DFT results

Within r2SCAN+rVV10, an N atom (bonded to N) of intact adsorbed N2 on pristine (001) facet of m-HfO₂ (coverage 0.95 per nm²) (remark: the surface is metastable, as it has a lower form) is found to have a bond length N-N of 1.09 Å and a height above the adsorbate-free surface's top heavy atom of 2.3 Å.

The nitrogen-germanium pair (Nᵢ–Ge_Al) in wurtzite aluminium nitride [P6₃mc] (charge +1, Cs symmetry) was studied in PBEsol at r2SCAN's lattice, where its bond length N-N (at the defect) equals 1.354 Å.